* InGaZnO4 (amorphous), O atom (bonded to 2 In and 2 Zn; 2.70 Å from the defect) at an O vacancy (charge +2; the missing O was bonded to 2 In and 1 Zn; nearest metals Zn at 2.0 Å, In at 2.1 Å, In at 2.3 Å, Zn at 2.7 Å and Zn at 3.1 Å): LAK on r²SCAN geometries (remark: such values missed their lab check; a learned potential made the glass) ¹⁷O quadrupole coupling constant (C_Q) -2.62 MHz